{"formula": "Pb4SnSe4Te", "sg": "R-3m, rhombohedral", "xc": "PET-MAD-S 1.6 (machine-learned potential)", "volume [Å³/atom]": 30.3}